Computed values

compound & symmetry & system & method & remark & log10 of the vacancy concentration per host atom required to trap 50% of the H at 100 °C & log10 of the vacancy concentration per host atom required to trap 50% of the H at 400 °C & log10 of the vacancy concentration per host atom required to trap 50% of the H at 800 °C \\
\hline
cubic TaC & Fm-3m & V_Ta–H complex & RPBE on rescaled r²SCAN geometries & not checked against measurements & -25.1 & -14.2 & -9.2 \\
cubic ScAl & Pm-3m & V_Sc–H complex & r²SCAN & not checked against measurements & -2.1 & -1.5 & -1.2 \\
cubic Mo3Si & Pm-3n & V_Mo–H complex & PBEsol on rescaled r²SCAN geometries & not checked against measurements & -15.4 & -8.6 & -5.4 \\
cubic RuAl & Pm-3m & V_Al–H complex & r²SCAN+rVV10 on rescaled r²SCAN geometries & not checked against measurements; the lone vacancy reconstructs, with one Ru atom moved from its own site to a site of Al & -8.5 & -4.7 & -3.0 \\
cubic OsAl & Pm-3m & V_Os–H complex & RPBE on rescaled r²SCAN geometries & not checked against measurements & -11.3 & -6.4 & -4.1 \\
cubic NbC & Fm-3m & V_C–H complex & r²SCAN+rVV10 on rescaled r²SCAN geometries & not checked against measurements & -29.0 & -16.1 & -10.1 \\
hexagonal V2AlC & P6_3/mmc & hydrogen trapped by the vanadium vacancy & PBEsol on rescaled r²SCAN geometries & not checked against measurements & -10.6 & -6.1 & -4.0 \\
cubic Ni & Fm-3m & H at a vacancy trap site, ferromagnetic & PBEsol on rescaled RPBE geometries & not checked against measurements & -4.5 & -2.9 & -2.2 \\
TiSi & Pnma & H trapped at a vacancy of Ti & r²SCAN & not checked against measurements & -4.2 & -2.5 & -1.8 \\
Ti2AlC & P63/mmc & H trapped at a vacancy of Al & r²SCAN & not checked against measurements & -11.0 & -6.3 & -4.0 \\
TiSi2 & Fddd & H trapped at a vacancy of Ti & PBEsol on rescaled r²SCAN geometries & not checked against measurements & -3.9 & -2.4 & -1.7 \\
Cu & Fm-3m & H trapped at a vacancy & r²SCAN+rVV10 on rescaled r²SCAN geometries & not checked against measurements & -4.9 & -3.1 & -2.2 \\
cubic ZrC & Fm-3m & V_C–H complex & r²SCAN+rVV10 on rescaled r²SCAN geometries & not checked against measurements & -24.8 & -13.7 & -8.6 \\
cubic Al3Sc & Pm-3m & V_Al–H complex & r²SCAN & not checked against measurements & -9.3 & -5.3 & -3.5 \\
orthorhombic Ni2Si & Pnma & V_Si–H complex & RPBE on rescaled r²SCAN geometries & not checked against measurements & -14.5 & -8.2 & -5.2 \\
hexagonal MoP & P-6m2 & V_P–H complex & r²SCAN+rVV10 on rescaled r²SCAN geometries & not checked against measurements & -12.8 & -7.5 & -5.1 \\